Calculated properties

| Compound | Symmetry | Case | Functional | Remark | Result |
|---|---|---|---|---|---|
| Ti3TaGa2C2 | P3m1, no. 156 | - | OFR2 | - | mean density of states in a window of roughly ±0.2 eV centred on EF 0.372 states/eV per atom |
| ZrNi5 | Cmmm, no. 65 | -0.8% uniaxial strain along [010] | DFT (r2SCAN) | - | atomic volume 12 Å^3/atom |
| BeCd2Te3 | Cc | - | DFT (PBEsol) | - | atomic volume 29 Å^3/atom |
| Li3SbSe4 | I-42m, no. 121 | - | hybrid DFT (HSE06) | - | calculated Eg (direct) 2.513 eV |
| Sr2IrZn | Amm2, no. 38 | - | vdW-DF2 | - | atomic volume 30 Å^3/atom |
| BaBiO2Br | I4mm, no. 107 | on the lattice of BaBiO2I | GW (G0W0@r2SCAN) | - | calculated band gap 2.8 eV |
| Ni3Au2Bi | P-6m2, no. 187 | - | DFT (r2SCAN) | - | lowest q = 0 optical phonon frequency ν_opt (minus sign if imaginary) 38.19 cm^-1 |
| Ti6BSb2 | P-62m, no. 189 | - | MACE-MPA-0 (machine-learned potential) | without LO-TO splitting | highest-frequency Γ mode without LO–TO splitting 396 cm^-1 |
| TiTe2S | P21/m | - | DFT-LDA | doubtful: it includes the strain energy of another functional's geometry | ΔHf -0.7 eV atom⁻¹ |
| VSi2 | P6222 | on the lattice of HfSi2 | DFT (PBEsol) | - | lowest q = 0 optical phonon frequency ν_opt (minus sign if imaginary) 139.9 cm^-1 |
| BeMg4S3Te2 | R3m, no. 160 | - | r2SCAN+D3(BJ) | - | ΔHf -1.2 eV atom⁻¹ |
| MgLa2N2 | Fmmm | - | LAK | - | mean density of states in a window of roughly ±0.4 eV centred on EF 0.319 states/eV per atom |
| Pd4PtAg4 | I4/mmm, no. 139 | - | DFT (PBEsol) | - | lowest q = 0 optical phonon frequency ν_opt (minus sign if imaginary) 107.4 cm^-1 |
| LaSF | P-6m2 | - | r2SCAN+D3(BJ) | doubtful: it includes the strain energy of another functional's geometry | ΔHf -3.5 eV atom⁻¹ |
| Sc5Co4Cu | P4/mmm, no. 123 | - | DFT-LDA | doubtful: it includes the strain energy of another functional's geometry | ΔHf -0.4 eV atom⁻¹ |
| KLiSnS2 | C2/m | - | hybrid DFT (HSE06) | - | distance from potassium to the closest atom in its first coordination shell 3.174 Å; longest K bond length in the first coordination shell 3.654 Å |